At the r2SCAN level, CaZnO2 (Pnma) (at 300 K) shows a median mean free path of heat carriers of 4.3 nm, a κ-weighted median phonon speed of 2.8 km/s and a median phonon scattering time for heat-carrying modes of 1.8 ps.

At the r2SCAN level, intermetallic Sr2Pd4Ga3Al (P-4m2, No. 115) shows a Δ_SC of 0.16 meV, a relative spread of the superconducting gap of 49 %, a London penetration depth λ_L of 50 nm, a superconducting coherence length of 510 nm, a phonon-enhanced Sommerfeld coefficient of 19 mJ/(K² mol of formula units) and a D(E_F) including both spins of 0.50 per eV per atom.

According to r²SCAN+U, inverse spinel Mn2NiO4 (Imma, No. 74) (evaluated at temperature T = 300 K) has a phonon thermal conductivity in the a direction inside one 100 nm grain of 13 W m-1 K-1, a phonon thermal conductivity in the b direction inside one 100 nm grain of 9.2 W m-1 K-1 and a κ_L ∥ c (within one 100 nm grain) of 9.2 W m-1 K-1.

According to r2SCAN, Zn2SeS (R3m, No. 160) has an ε_∞ of 5.91, a lattice contribution to the static dielectric constant of 3.16, an index of refraction (n) of 2.43, a birefringence Δn of 0.005, a sub-bandgap reflectance of 0.174 and an α_e of 12.5 Å³ per formula unit.

According to r2SCAN, Ba2Cu2US5 (barium copper uranium sulfide) (C2/m, No. 12) (evaluated at temperature T = 300 K) has a wavenumber below which modes carry 50% of the heat in a polycrystal with 100 nm grains of 49 cm^-1 and a wavenumber below which modes carry 90% of the heat in a polycrystal with 100 nm grains of 100 cm^-1.

According to r2SCAN, FeWN2 (P63/mmc) has a ΔE_f of -0.40 eV per atom.

According to r2SCAN, Ca2PdF6 (calcium palladium fluoride) (Cmce, No. 64) (evaluated at temperature T = 300 K) has a wavenumber below which modes carry 50% of the heat in a polycrystal with 100 nm grains of 78 cm^-1 and a wavenumber below which modes carry 90% of the heat in a polycrystal with 100 nm grains of 227 cm^-1.

According to HSE06 + spin-orbit coupling, p-type conduction in SnO (tin oxide) (Pbcm, No. 57) has a Seebeck coefficient α for a doping density of 1e+18/cm³ at 600 K of 754 uV/K, a Seebeck coefficient α for a doping density of 1e+19/cm³ at 600 K of 556 uV/K, a Seebeck coefficient α for a doping density of 1e+20/cm³ at 600 K of 358 uV/K and a Seebeck coefficient α for a doping density of 1e+21/cm³ at 600 K of 165 uV/K.